Computed values

Compound	Symmetry	System	Theory	Remark	Surface energy [J m⁻²]
SnSeTe	Pnma, #62	(110) surface, 7.8-Å-thick slab	DFT-r2SCAN	doubtful: it includes the strain energy of another functional's geometry	0.23
Sr4CaO5	I4/m, #87	(110) surface, 22.6-Å-thick slab	rigid-ion Morse (force field)	-	0.92